{"compound": "MgZnO₂ (Pmc2₁) with 6.25% Ta substitution for Mg (1.3×10²¹ cm⁻³)", "system": "ordered alloy, periodic array of neutral dopants, at the undoped r2SCAN lattice, site symmetry 1, no spin-orbit coupling", "method": "TASK on r2SCAN geometries", "remark": "not checked against measurements; another form is close in energy, and other methods may prefer it", "center of gravity of the tantalum d level in the conduction band referenced to the valence band maximum [eV]": 5.52, "lower edge of the Ta d level in the conduction band relative to the VBM [eV]": 5.11, "top of the Ta d states in the conduction band, measured from the valence band maximum [eV]": 6.05, "occupancy of the Ta d level in the conduction band [%]": 0.0, "fraction of the conduction-band Ta d level localized on Ta [%]": 58}